DFT results

hydroxylated (0001) surface of wurtzite ZnO with 5.6 bridging OH groups per nm², surface Zn atom (bonded to 3 O; 1.3 Å below the adsorbate-free surface's top heavy atom) beside reacted AlEt3 (split into C4H10Al (on O) and C2H5 (on Zn)), at a coverage of 0.92/nm² by r2SCAN+rVV10 (remark: the slab has an unscreened polarization field; other products may be lower) => minimum bond distance r_min(Zn–O) 1.94 angstrom, max. Zn-O bond distance 1.96 angstrom